First-principles data

Ni2Rb3Br7 (I4/mmm) by r²SCAN -> volume per atom 29.9 Å^3/atom
BaP2N4 (Ima2) by r²SCAN -> r2SCAN electronic dielectric constant 4.27